Calculated properties

r2SCAN+rVV10 run on amorphous SiO2 with 4.1 Si-CH3 groups/nm², C atom (in a molecule with no bond to the surface; bonded to H, O and C) of intact adsorbed benzaldehyde, coverage 0.69 per nm² (remark: one small patch, and a learned potential made the glass; at best metastable, as a reacted form is lower) finished: C–H bond length = 1.11 Å, C–O bond length = 1.21 Å, bonded C–C distance = 1.47 Å, Δz above the uppermost heavy atom of the adsorbate-free surface = -2.3 Å